First-principles data

r2SCAN+SOC run on hexagonal intermetallic ScPd₂Ga [P6₃/mmc], (101̄0) facet, thickness t = 7.4 Å (remark: doubtful: it includes the strain energy of another functional's geometry) finished: surface energy = 1.75 J/m2
EAM (force field) run on tetragonal intermetallic Ta₅W₄ [I4/mmm], (110) facet, thickness t = 20.5 Å finished: surface energy = 2.15 J/m2
PET-OMAD-S (machine-learned potential) run on rhombohedral barium zirconium phosphide (BaZrP₂) [R3̄m], (112̄0) facet, thickness t = 7.8 Å finished: surface energy = 0.79 J/m2
HISS run on tetragonal intermetallic HfTiCu [I4mm], (110) facet, thickness t = 10.7 Å (remark: doubtful: it includes the strain energy of another functional's geometry) finished: surface energy = 2.19 J/m2
BEEF-vdW run on monoclinic copper zirconium sulfide (Cu₂ZrS₃) [C2/m], (001) facet, thickness t = 19.2 Å (remark: doubtful: it includes the strain energy of another functional's geometry) finished: surface energy = 0.45 J/m2
DFT-HSE06 run on tetragonal intermetallic V₂MoPd [P4/mmm], (110) facet, thickness t = 6.5 Å (remark: doubtful: it includes the strain energy of another functional's geometry) finished: surface energy = 2.29 J/m2
DFT-r2SCAN run on monoclinic intermetallic CaMg₂Zn₉ [C2/m], (100) facet, thickness t = 4.2 Å finished: surface energy = 1.04 J/m2
DFT-HSE06 run on CaNi2O5 [Pmmn], (100) surface, 8.9 Å film (remark: doubtful: it includes the strain energy of another functional's geometry) finished: surface energy = 0.86 J/m2
SCAN+rVV10 run on trigonal SrSbAsO₆ [P312], (112̄0) facet, thickness t = 7.7 Å (remark: doubtful: it includes the strain energy of another functional's geometry) finished: surface energy = 1.33 J/m2
DFT-PBEsol run on cubic intermetallic HfIrCoAl [F4̄3m], (110) facet, thickness t = 8.7 Å finished: surface energy = 2.15 J/m2
HSE12 run on monoclinic Y₆C₂PS₃ [C2/m], (010) facet, thickness t = 5.6 Å (remark: doubtful: it includes the strain energy of another functional's geometry) finished: surface energy = 2.00 J/m2
MS1 run on LaBiTe [Pnma], (100) surface, 12.0 Å film (remark: doubtful: it includes the strain energy of another functional's geometry) finished: surface energy = 0.94 J/m2
WC run on CaRh2GaGe [I4mm], (100) surface, 10.4 Å film (remark: doubtful: it includes the strain energy of another functional's geometry) finished: surface energy = 1.58 J/m2
DFT-HSE06 run on Ti4CO [I41md], (110) surface, 9.9 Å film (remark: doubtful: it includes the strain energy of another functional's geometry) finished: surface energy = 2.89 J/m2
WC run on IrPdGe [P4/nmm], (100) surface, 7.7 Å film (remark: doubtful: it includes the strain energy of another functional's geometry) finished: surface energy = 1.63 J/m2
DFT-r2SCAN run on hexagonal lithium zinc silicide (Li₂ZnSi) [P6₃/mmc], (0001) facet, thickness t = 8.1 Å finished: surface energy = 0.42 J/m2